First-principles data

| Crystal | Symmetry | Case | Method | Remark | Result |
|---|---|---|---|---|---|
| diamond-cubic Ge | Fd-3m | Li on Ge's site, charge -3, Li relaxed off the site, like an interstitial beside a vacancy, no free-carrier scattering, 1e20 defects/cm³ | PBEsol (partly with r2SCAN force constants) + T-matrix and Boltzmann transport | the same calculation in r2SCAN missed its lab check on dopants that give free carriers; rough, as its electronic state depends on the k-points; the host's gap nearly or wholly closes in this functional; rough, as a distortion around the defect is nearly unstable; the force constants are rough; sensitive to a small gap between the defect's levels | lattice thermal conductivity at 200 K 23.3 W/(m K); lattice thermal conductivity at 400 K 14.9 W/(m K); lattice thermal conductivity at 600 K 11.1 W/(m K) |
| the gas-phase dissociation CH3CHFCH3 → iPr + F | - | parent molecule: 2-fluoropropane | CCSD(T)//ωB97X-D3(BJ) | not checked against measurements | bond dissociation energy at 0 K 4.89 eV |
| a-Al2O3 slab with 7.2 surface OH per nm² | - | reaction OH* + FC6H4NH2 → C6H5FN* + H2O, 1.11 nm² cell, gas at 10 Pa | transition-state theory on HSE06-D3(BJ)//r2SCAN+rVV10 | not checked against measurements; one patch of a glass that a learned potential made; the slab has a lower form | Arrhenius activation energy of desorption of the gaseous product (250 °C) 0.39 eV; log10 of the rate constant of desorption of the gaseous product in s⁻¹ (250 °C) 11.8 |
| gaseous Pd(CO)3 | - | name: tricarbonylpalladium | ωB97X-D3(BJ) | - | Pd-C distance (center to ligand) 1.987 Å; C-Pd-C angle 120 degrees |
| Pca2₁ ZrO2 with 6.25% Sc on cation sites, compensated by vacancies on 1.56% of O sites | - | (111) film at 0% biaxial strain, one quasi-random Zr30Sc2O63 cell, single domain, axis 1 the long one and 3 along the polarization as counted from fluorite | LDA | not checked against measurements | piezoelectric constant e33 -1.49 C/m²; piezoelectric constant e31 -0.86 C/m²; piezoelectric constant e32 -1.57 C/m²; piezoelectric constant e15 -0.12 C/m²; piezoelectric constant e24 0.79 C/m² |
| half-Heusler MgCuSn | - | - | PBEsol + Boltzmann transport | the same calculation in r2SCAN missed its lab check | phonon-limited resistivity at 295 K 5.44 μΩ cm; phonon-limited resistivity at 373 K 7.00 μΩ cm; phonon-limited resistivity at 673 K 12.9 μΩ cm |
| surface-fluorinated rutile-type SnO2(110) with an areal F density of 9.3 nm⁻² | - | ligand transfer F* + SiCl4 → Cl* + SiFCl3, which hands Cl to a top Sn atom (originally bonded to 5 O and 1 F), 1.29 nm² cell | rev-vdW-DF2//r2SCAN+rVV10 | not checked against measurements; sensitive to the slab's thickness | adsorption energy before reaction (negative if bound) -0.34 eV; reaction energy (from the separated reactants to the separated products) -0.73 eV; reaction energy (from the separated reactants to the adsorbed products, before desorption) -1.06 eV; desorption energy of the gaseous product 0.33 eV |
| gas-phase reaction AlH2(OtBu) → AlH + tBuOH | - | - | transition-state theory on PBE0-D3(BJ) | not checked against measurements | log10 of the high-pressure rate constant in s⁻¹ (200 °C) -17.4; log10 of the high-pressure rate constant in s⁻¹ (300 °C) -12.0; log10 of the high-pressure rate constant in s⁻¹ (400 °C) -8.2 |
| β-Ga2O3 | C2/m | substitutional calcium impurity at the gallium site (Ca_Ga), octahedral Ga site, charge -1, no free-carrier scattering, 1e20 defects/cm³, averaged over directions | HSE06 (partly with r2SCAN force constants) + T-matrix and Boltzmann transport | the same calculation in r2SCAN missed its lab check on dopants that give free carriers; the defect's scattering is probably a little low | lattice thermal conductivity at 200 K 23.5 W/(m K); lattice thermal conductivity at 400 K 10.9 W/(m K); lattice thermal conductivity at 600 K 7.23 W/(m K) |
| InCl3(NH3) → InCl3 + NH3 (gas phase) | - | - | r2SCAN-D4//ωB97X-D3(BJ) | not checked against measurements | bond dissociation energy at 0 K 1.25 eV |
| pair of neutral Mn and Cd atoms in vacuum | - | lowest electronic state found, relative to the separate atoms | scalar-relativistic MP2 | not checked against measurements | interaction energy (0.7 Å apart) 582.8 eV; interaction energy (0.8 Å apart) 346.4 eV; interaction energy (0.9 Å apart) 216.8 eV; interaction energy (1 Å apart) 140.7 eV; interaction energy (1.1 Å apart) 94.08 eV; interaction energy (1.3 Å apart) 43.83 eV |
| quartz (SiO2) | P3221 | substitutional iron impurity at the silicon site (Fe_Si), charge +1, spin 3/2, about C2 symmetry, nucleus: Si with 4 O at 1.60 to 1.69 Å, 3.13 Å from the atom with the most spin, mean of 2 alike | r2SCAN on HSE06 geometries | - | net spin on the atom (in its Voronoi cell) 0.009 electrons |
| bare (10-10) surface of wurtzite ZnO | - | reaction Zn* + NbF5(g) → [1 Nb in Zn's place, with 3 F adsorbed]* + ZnF2(g) at a top Zn atom (originally bonded to 3 O), 1.34 nm² cell | r2SCAN+rVV10 | not checked against measurements | reaction energy of the conversion -0.28 eV |
| gas-phase reaction Si(CH3)3(NHSi(CH3)3) + Si(OH)2(OSiH3)2 → Si(CH3)3(OSi(OH)(OSiH3)2) + Si(CH3)3(NH2) | - | second reactant: a molecular model of a geminal silanol; surface modeled: silica | PBE0-D3(BJ)//ωB97X-D3(BJ) | not checked against measurements | reaction enthalpy at 298 K -57.1 kJ/mol |
| pair of neutral Na and Tc atoms in vacuum | - | lowest electronic state found, head-on collision, by centre-of-mass energy | scalar-relativistic CCSD(T) | not checked against measurements; less sure, as one determinant describes the pair poorly | distance of closest approach (at 1 eV) 2.083 Å; distance of closest approach (at 3 eV) 1.850 Å; distance of closest approach (at 300 eV) 0.702 Å |
| gas-phase SiH2Cl2 activation by Co(CH2CHCH2)(CO)2 through oxidative addition to yield CoH(CH2CHCH2)(SiHCl2)(CO)2 | - | - | PBE0-D3(BJ)//ωB97X-D3(BJ) | the same calculation in ωB97M-V missed its lab check on transition metals' reaction enthalpies; a species has a lower, rearranged form; the bond is only partly broken in the product | reaction enthalpy at 298 K -51.1 kJ/mol |